rhombohedral dibismuth tritelluride, Fe replacing Bi | DD-RSH-CAM (remark: this charge state isn't settled) | d_min(Fe–Te), q = -1: 2.90 Å | off-centre displacement of the Fe atom at charge -1: 0.11 Å